We ran HSE06 hybrid DFT on monoclinic lithium uranium telluride (Li2UTe3) in C2/m and found that its net magnetization is 0.33 Bohr magnetons per atom.